Computed values

* Sr2Fe3As2O2 [I4/mmm]: DFT (r2SCAN) maximum local magnetic moment 3.32 μB, saturation magnetization 0.00 T, energy by which FM order is favored over the best competing order -210.5 meV per magnetic atom
* L12 Ti3Al [Pm-3m]: DFT (r2SCAN) maximum local magnetic moment 0.45 μB, saturation magnetization 0.00 T, magnitude of the spin polarisation P at the Fermi energy 0.00 %, energy by which FM order is favored over the best competing order -4.9 meV per magnetic atom
* Cd6BeCoCr16S32 [P3m1]: hybrid DFT (HSE06) (remark: the magnetic order is undecided) maximum local magnetic moment 2.93 μB, saturation magnetization 0.50 T, energy by which FM order is favored over the best competing order -14 meV per magnetic atom
* manganese tungsten oxide Mn2WO7 [P3c1]: r²SCAN+U+rVV10 maximum local magnetic moment 2.54 μB, saturation magnetization 0.00 T, energy by which FM order is favored over the best competing order -7 meV per magnetic atom
* GeReO4 [Cmmm]: DFT (r2SCAN) maximum local magnetic moment 1.26 μB, saturation magnetization 0.00 T, energy by which FM order is favored over the best competing order -161 meV per magnetic atom
* bismuth molybdenum oxide BiMo2O7 [P21]: r²SCAN+rVV10 maximum local magnetic moment 0.23 μB, saturation magnetization 0.00 T, magnitude of the spin polarisation P at the Fermi energy 1 %, energy by which FM order is favored over the best competing order -48 meV per magnetic atom
* barium manganese hafnium oxide Ba4Mn2Hf2O11 [P42/mmc]: DFT (r2SCAN) maximum local magnetic moment 3.29 μB, saturation magnetization 0.00 T, energy by which FM order is favored over the best competing order -16 meV per magnetic atom
* manganese iron osmium fluoride Mn2Fe2OsF15 [Cc]: r²SCAN+U (remark: the magnetic order is undecided) maximum local magnetic moment 4.04 μB, saturation magnetization 0.00 T, magnitude of the spin polarisation P at the Fermi energy 0.00 %, energy by which FM order is favored over the best competing order -70 meV per magnetic atom
* VAu intermetallic [P4/nmm]: DFT (r2SCAN) maximum local magnetic moment 1.73 μB, saturation magnetization 0.00 T, magnitude of the spin polarisation P at the Fermi energy 0.00 %
* Y4FeAs4O [P21/m]: r²SCAN+rVV10 maximum local magnetic moment 3.12 μB, saturation magnetization 0.00 T, magnitude of the spin polarisation P at the Fermi energy 0.00 %, energy by which FM order is favored over the best competing order -150 meV per magnetic atom
* samarium nickel carbide Sm5Ni3C [Cmcm]: DFT (r2SCAN) (remark: 4f moments left out; the magnetic order is undecided) maximum local magnetic moment 0.10 μB, saturation magnetization 0.01 T, magnitude of the spin polarisation P at the Fermi energy 6 %
* PdPt7 intermetallic [Fm-3m]: DFT (r2SCAN) (remark: the magnetic order is undecided) maximum local magnetic moment 0.23 μB, saturation magnetization 0.15 T, energy by which FM order is favored over the best competing order 0.0 meV per magnetic atom
* iron vanadium sulfide Fe8VS8 [Fm-3m]: DFT (r2SCAN) maximum local magnetic moment 3.14 μB, saturation magnetization 0.00 T, magnitude of the spin polarisation P at the Fermi energy 0.00 %, energy by which FM order is favored over the best competing order -127 meV per magnetic atom
* TaMoCrC [P4/nmm]: DFT (r2SCAN) maximum local magnetic moment 2.91 μB, saturation magnetization 0.00 T, magnitude of the spin polarisation P at the Fermi energy 0.00 %
* InTaF3 [Cmcm]: DFT (r2SCAN) (remark: the magnetic order is undecided) maximum local magnetic moment 0.20 μB, saturation magnetization 0.10 T, magnitude of the spin polarisation P at the Fermi energy 45 %
* Co2SiO4 [I-42d]: hybrid DFT (HSE06) maximum local magnetic moment 2.53 μB, saturation magnetization 0.00 T, energy by which FM order is favored over the best competing order -15 meV per magnetic atom [expt.: Co2SiO4 (Pnma): ordered moment 3.87 μB (single crystal, for Co, 2.5 K, Co1 (4a) site, neutron diffraction)]